DFT results

B2 CoAl [Pm-3m] / PBE / lattice constant a: 2.851 Å / density: 6.155 g/cm³ / mean distance to the nearest neighbour: 2.469 Å / shortest distance between two atoms: 2.469 Å; vs measured: a = 2.854 Å (β), density = 6.14 g/cm³ (B2, from lattice parameters)
TaW intermetallic, (100) film, approximately 10 Å thick, with Mo on the outermost Ta sites / PBEsol / mean distance to the nearest neighbour: 2.677 Å / height between the outermost atoms: 7.611 Å / distance from a replaced site to the nearest atom of the rest of the film: 2.636 Å
ordered Si0.5Ge0.25Sn0.25(11-20) surface [R3m], H-terminated 6.1 Å slab / revPBE / ionization energy: 4.66 eV
Sn4P4I3Br [Cm] / PBEsol / volume: 29.2 Å³ per atom
tantalum niobium nitride (TaNbN) [P3m1], (11-20)-oriented surface, thickness t = 4.6 Å / r2SCAN / computed band gap: 0.00 eV
L12 PtNi3 [Pm-3m] / PBE / density of states within about 0.4 eV of the Fermi level: 1.533 states/eV per atom / spin polarisation near the Fermi level: -53.81 % / largest spin moment on one atom: 0.688 μB
strontium niobium ruthenium silicide (SrNbRu2Si2) [P4mm] / PW91 / density of states within about 0.4 eV of the Fermi level: 0.778 states/eV per atom
Hf2CH [R-3m] / PBE / density of states within about 0.2 eV of the Fermi level: 0.504 states/eV per atom / mean Fermi velocity: 4.247 10⁵ m/s
GaAlSbAs [R3m], Se atom occupying a Sb lattice site (Se_Sb), substituted fraction x = 1/7 / r2SCAN / lattice constant a: 4.150 Å / lattice constant c: 20.62 Å / mean distance from the doped site to its 4 nearest neighbours: 2.564 Å / change in volume per atom: -0.809 %
SnSiO4 [Cmmm], In substituting for Sn, 1 in 8 / PBEsol / lattice constant a: 6.287 Å / lattice constant b: 6.466 Å / lattice constant c: 2.951 Å / mean distance from the doped site to its 6 nearest neighbours: 2.100 Å / change in volume per atom: 0.712 %
Ga2Al3P4As(010) surface [Cm], thickness t = 3.9 Å / PBEsol / surface energy: 0.73 J/m²
FeCoPt2 intermetallic [Pmmm], (110)-oriented surface, thickness t = 6.5 Å / PBEsol / surface energy: 2.05 J/m²